DFT results

Task: estimate the DD-PBE0 on HSE06 geometries result for the Re(Si) defect in 4H-silicon carbide (4H polytype, charge +1, spin 1, on the quasi-cubic site of Si, about C3v symmetry, nucleus: Si with 4 C at 1.88 to 1.90 Å, 3.16 Å from the atom with the most spin, mean of 9 alike) (remark: the isotropic part lacks core polarization).
Answer: isotropic ²⁹Si hyperfine coupling a -25.1 MHz and axial ²⁹Si hyperfine coupling b (A∥ = a + 2b) -2.21 MHz

Task: estimate the DD-PBE0 on HSE06 geometries result for a Na(i)-Pt(Si) pair in c-silicon (charge 0, spin 1/2, about C1 symmetry, nucleus: Si with 4 Si at 2.33 to 2.36 Å, 3.96 Å from the atom with the most spin) (remark: the ground state is unsure; the isotropic part lacks core polarization).
Answer: isotropic ²⁹Si hyperfine coupling a -18.9 MHz and axial ²⁹Si hyperfine coupling b (A∥ = a + 2b) -3.50 MHz